DFT results

r2SCAN+rVV10 run on hydroxylated α-cristobalite SiO2(101) (single silanols, 4.9 OH/nm²), reaction O-Ga(NMe2)2* + NH3 → O-Ga(NH2)(NMe2)* + HNMe2 (co-reactant's ligand exchange; following O-H* + Ga(NMe2)3 → O-Ga(NMe2)2* + HNMe2; the grafted Ga is bonded to one O and one OH of the surface), 1.63 nm² cell finished: position of the slab's highest filled level on the vacuum scale prior to the reaction step = -5.57 eV, energy of the slab's lowest unoccupied state relative to the vacuum level before reaction = -1.13 eV, highest occupied level of the slab relative to the vacuum level after the reaction and removal of any gaseous product = -5.50 eV, slab LUMO energy relative to vacuum after the reaction step (any gaseous product removed) = -1.42 eV
r2SCAN+rVV10 run on a-Si3N4 with 4.3 NH2/nm² and 4.3 NH/nm², etch step (*N)2(*NH)Si(NH2) + HF(g) + H2O(g) → (*N)(*NH)SiF(NH2) + *NH + H2O(g) (HF breaking the Si-N back bond (to *N), with H2O as the proton's relay), at the Si that starts bonded to N at 1.71, N at 1.71, N at 1.81 and N at 1.85 Å, whose 1.81 Å bond breaks, 1.16 nm² cell (remark: its edge-sharing tetrahedra may be unusually reactive; one patch of a glass that a learned potential made; one site of one small amorphous model; the surface is metastable, as it has a lower form) finished: highest occupied energy level of the slab relative to vacuum after the reaction step and removal of any gaseous product = -4.67 eV, lowest unoccupied energy level of the slab relative to vacuum after the reaction step and removal of any gaseous product = -0.93 eV, outward dipole difference per cell, μ_final − μ_initial, between the surfaces after and before the step, with any gaseous product desorbed = -0.03 e Å